Computed values

## Nb (space group Im-3m), Os migration by the vacancy mechanism, on Nb's site, paired with a vacancy of Nb
r2SCAN results
remark: this method missed its lab check on differences between solutes
E$_a$ for diffusion, equilibrium c$_v$: 4.67 eV
E$_a$ for diffusion at constant c$_v$: 1.89 eV

## clean (-111)-oriented monoclinic ZrO$_2$ surface, N atom (bonded to 2 C and Si) of intact adsorbed SiH(NMe2)3, surface concentration Γ = 0.75 nm⁻²
PBEsol ΔSCF on r2SCAN+rVV10 geometries results
remark: not checked against measurements
N 1s core-level shift (CLS) referenced to N with 2 C and one Si as bonded neighbors in the free tris(dimethylamino)silane (3DMAS) molecule: -0.70 eV

## bare amorphous InGaZnO$_4$, band of the Al-O stretch of O bonded to Al, Ga and Zn (mixed with the Ga-O stretch of O bonded to Al, Ga and Zn; skeletal bend at Zn bonded to five O; one mode per cell) at the reacting site before the step AlMe2* → AlMe* + Me* (earlier: AlMe3 monomer dissociates at its bond to Me), computational cell 1.2 nm² in area
r2SCAN+rVV10 results
remark: such values missed their lab check in r2SCAN+rVV10; one small patch, and a learned potential made the glass
harmonic vibrational frequency: 887 1/cm
harmonic frequency with H replaced by D: 886 1/cm

## elementary step HBr* → Br* + H* over the Si-terminated (210) surface of HfSi (cell axes b < c < a)
rev-vdW-DF2 results
remark: not checked against measurements
Δ$_r$E for separately adsorbed species: -1.46 eV

## bare Co(0001), etch step SF6(g) → F (on 3 Co) + SF5 (on 2 Co), where the SF5 is held only through its F, with no bond from its S to the surface (SF6 breaking its S-F bond), 0.84 nm² cell
transition-state theory on RPBE//r2SCAN+rVV10 results
remark: not checked against measurements; a lower path may exist
log10 of the reaction rate per free site (s⁻¹) from the gas at 1 Torr and 25 °C: -7.4
log10 of the reaction rate per free site (s⁻¹) from the gas at 1 Torr and 250 °C: -2.5
log10 of the reaction rate per free site (s⁻¹) from the gas at 1 Torr and 600 °C: 0.3

## a-InGaZnO (In:Ga:Zn = 2:3:1), Ga atom (with a share of the trapped electrons; neighbours O at 1.89, 1.91 and 1.96 Å; nearest metal Ga at 2.49 Å; 2.65 Å from the defect) at interstitial H (charge -1; as a hydroxyl; nearest metals In at 2.3 Å, Ga at 2.5 Å, Ga at 2.6 Å, Ga at 2.7 Å and Zn at 3.0 Å)
r2SCAN results
remark: not checked against measurements; a learned potential made the glass; metals trap two of the electrons, and in HSE06 such forms are almost never as stable as charge +1; includes a lasting rearrangement of the glass; without the cell's charged background, about 0.2 eV higher per unit of positive charge; with the core hole its sign may differ
Ga 1s BE shift (initial state only) vs. mean Ga BE of the defect-free film: -0.02 eV
initial-state Ga 1s core-level binding energy shift relative to the same atom in the defect-free structure: -0.04 eV

## w-AlN:Fe with Fe at 25% of cation sites, zero external stress, random alloy modelled by one Al$_{36}$Fe$_{12}$N$_{48}$ SQS
r2SCAN results
remark: not checked against measurements; an electronic state is unsure
cell parameter a: 3.144 Å
lattice constant c: 5.031 Å

## Ge, defect pair of Al on a lattice site and an O interstitial, lowest formation energy configuration for each q
DD-r2SCAN results
lowest principal value of the force dipole tensor at defect charge q = -1, Fermi level at the top of the valence band (positive when it dilates the crystal): 3.9 eV
median eigenvalue of P$_{ij}$ for q = -1 and E$_F$ = E$_v$ (positive = lattice expansion): 3.9 eV
largest principal elastic dipole component, q = -1, Fermi level referenced to and set at the VBM (positive sign for lattice dilation): 13.9 eV

## amorphous indium zinc oxide with an atomic In:Zn ratio of 1:5, O atom (bonded to 3 Zn at 1.88 to 1.94 Å), quenched sample no. 6, free of defects
r2SCAN with semicore states results
remark: such values missed their lab check; a learned potential made the glass; the sign means little, as η is near 1
C_Q (e²qQ/h) of ¹⁷O: -2.74 MHz

## gaseous GaMe(Me-amd), name: (N,N'-dimethylacetamidinato)(methyl)gallium
CCSD(T)//ωB97X-D3(BJ) results
remark: not checked against measurements
VIE: 6.34 eV
IP_ad: 5.14 eV
E(neutral) − E(anion) with both at the neutral equilibrium geometry: 0.33 eV
adiabatic EA: 0.85 eV
E(neutral) − E(anion) at the anion's equilibrium geometry: 1.35 eV

## pristine Cu(100), band of the symmetric N-C stretch of CH3 bonded to N (one mode per cell) at the reacting site after the step SiMe3(NMe2) → SiMe3* + NMe2*, computational cell 1.0 nm² in area
PBEsol results
remark: the product may have lower forms
average length of the stretching bonds: 1.458 Å

## fluorinated α-Al2O3(1-102), with 8.2 terminal F and 8.2 bridging F per nm², Cl atom (bonded to Al of the surface) of reacted HfCl4 (split into Cl3Hf (on F) and Cl (on Al)), coverage 0.82 per nm²
PBEsol ΔSCF on r2SCAN+rVV10 geometries results
remark: not checked against measurements; the surface is metastable, as it has a lower form; other products may be lower
Cl 2p3/2 BE shift (reference: Cl attached to Hf in HfCl$_4$ vapor): 1.60 eV

## H at an O vacancy near the interface of SiO$_2$ with Si-strained Si$_{0.5}$Ge$_{0.5}$(001), in the Si$_{0.5}$Ge$_{0.5}$, 0.3 Å away from interface 1
HISS results
remark: one site in one model; not checked against measurements
dissociation energy for release of a free H atom, defect charge q = 0 in both initial and final states: 1.84 eV
binding energy relative to an isolated H atom (positive if bound) with the Fermi level at the valence band maximum of Si$_{0.5}$Ge$_{0.5}$: 2.26 eV
H binding energy E$_b$ (free-atom reference, positive if bound, E$_F$ at Si$_{0.5}$Ge$_{0.5}$ midgap): 1.84 eV
H removal energy referenced to the free atom at E$_F$ = E$_v$ + E$_g$ of Si$_{0.5}$Ge$_{0.5}$ (positive if bound): 2.07 eV

## a-InGaZnO (In:Ga:Zn = 3:2:1), Ga atom (bonded to 5 O; to 4 O without the defect; 2.32 Å from the defect) at an O vacancy with one H 6.8 Å away (charge +1; as H on metal; the missing O was bonded to 2 In, 1 Ga and 1 Zn; the metals nearest to the vacant site are Zn at 1.9 Å, In at 1.9 Å, Ga at 2.3 Å, In at 2.5 Å and In at 3.4 Å)
r2SCAN results
remark: not checked against measurements; a learned potential made the glass; includes a lasting rearrangement of the glass; without the cell's charged background, about 0.2 eV higher per unit of positive charge; with the core hole its sign may differ
Ga 1s BE shift (initial state only) vs. mean Ga BE of the defect-free film: 0.28 eV
initial-state Ga 1s core-level binding energy shift relative to the same atom in the defect-free structure: 0.42 eV

## 3C-SiC, vanadium substitutional on C, Q = +1 e, N$_{unpaired}$ = 2, V shifted off the lattice site (quasi-interstitial with adjacent vacancy), free-carrier scattering omitted, N$_{defect}$ = 1 x 10^20 cm^-3
PBEsol (partly with r2SCAN force constants) + T-matrix and Boltzmann transport results
remark: the same calculation in r2SCAN missed its lab check on dopants that give free carriers; the defect's scattering is probably a little low; leaves out scattering by the defect's spin or reorientation; may not be converged in the phonon mesh; sensitive to a small gap between the defect's levels
lattice contribution to the thermal conductivity at 200 K: 189 W/m·K
lattice contribution to the thermal conductivity at 400 K: 120 W/m·K
lattice contribution to the thermal conductivity at 600 K: 91.5 W/m·K

## macedonite (PbTiO$_3$), Mn interstitial
r2SCAN results
net atomic charge of Mn from Bader analysis, defect charge state +3: 1.62 e
net atomic charge of Mn from Bader analysis, defect charge state +2: 1.33 e
net atomic charge of Mn from Bader analysis, defect charge state +1: 1.27 e

## a-Hf$_2$Si$_2$O$_5$N$_2$, reaction Si-O + HBr → Si-Br + H-O of one molecule with one Si-O bond, at one 1.6 Å bond picked for a low transition state and for a low product, with the attacked Si bonded to 3 O and 1 N, and the leaving O to 1 Si and 1 Hf at an angle of 137° to the bond
PBE0-D3(BJ) on r2SCAN+rVV10 geometries results
remark: the same calculation in r2SCAN+rVV10 missed its lab check on reaction energies; a learned potential made the glass; other bonds change too; the search is unsure in glasses with a metal; the attacked bond doesn't fully break
energy of the product minus that of the free molecule plus the empty glass: -0.13 eV

## a-InGaZnO (In:Ga:Zn = 1:3:6), Zn atom (bonded to 4 O; 3.79 Å from the defect) at an O vacancy holding two H (charge +2; as one H on metal and a hydroxyl; the missing O was bonded to 1 Ga and 3 Zn; nearest metals Ga at 1.6 Å, Zn at 2.1 Å, Zn at 2.1 Å, Zn at 2.6 Å and In at 3.4 Å)
HSE06 on r2SCAN geometries results
remark: such values missed their lab check; a learned potential made the glass
⁶⁷Zn NQCC (C_Q): 14.2 MHz

## amorphous gallium zinc oxide with an atomic Ga:Zn ratio of 5:1, Ga atom (bonded to 5 O at 1.85 to 2.05 Å), quenched sample no. 8, free of defects
r2SCAN with semicore states results
remark: such values missed their lab check; a learned potential made the glass
quadrupole interaction constant C_Q of the ⁷¹Ga nucleus: 5.2 MHz

## OH-terminated m-HfO$_2$(001) (7.6 bridging OH nm⁻²), adsorbed product of the step O-H* + (O)2HfCl2* → (O)3HfCl* + HCl (earlier: HfCl4 binds at O-H and loses Cl as HCl, then the grafted group loses Cl as HCl to another O-H), surface concentration Γ = 0.95 nm⁻²
r2SCAN on r2SCAN+rVV10 geometries results
remark: the product may have lower forms
vacuum level with the adsorbate relative to that of the adsorbate-free surface: 0.87 eV

## HfF$_4$(100) facet, ligand transfer F* + SiCl4 → Cl* + SiFCl3, which hands Cl to a top Hf atom (originally bonded to 6 F; already with 2 Cl in place of as many F), periodic surface cell, 1.52 nm² in area
HSE06-D3(BJ)//r2SCAN+rVV10 results
remark: not checked against measurements
energy of adsorption before the reaction step (negative if bound): -0.44 eV

## ZnSe:As (F-43m, [As] = 1.4×10²¹ cm⁻³, 6.25% of the Se sublattice), periodically repeated neutral dopants, lattice constants fixed at the undoped r2SCAN values, no SOC
TASK on r2SCAN geometries results
remark: not checked against measurements
unfolded spectral weight at the Fermi level: 58 %
As character of the band at the Fermi surface: 20 %
replaced-atom character of the undoped band at the Fermi surface: 4.8 %

## NH$_3$ on Ir(111) with 9.7 preadsorbed O atoms per nm², slab area 1.03 × 10⁻¹⁴ cm² per cell
optB88-vdW//rev-vdW-DF2 results
remark: the same calculation in rev-vdW-DF2 missed its lab check on clean surfaces; the layer rearranges into a higher form than its reference, and a lower one may exist; the search may have missed a lower arrangement of the layer
E$_{ad}$ (negative = bound): -1.17 eV
change in adsorbate binding energy from the clean surface (positive = weakened, negative = strengthened): 0.10 eV

## the reaction SiH2Cl2* → SiHCl2* + H* on Si-terminated TaSi2(10-12) precovered with 11.8 Si per nm², 1.53 nm² cell
optB88-vdW//rev-vdW-DF2 results
remark: the same calculation in rev-vdW-DF2 missed its lab check on clean surfaces' barriers; it binds differently on the clean surface
E$_{TS}$(covered) − E$_{TS}$(clean), both relative to the gas phase: 0.91 eV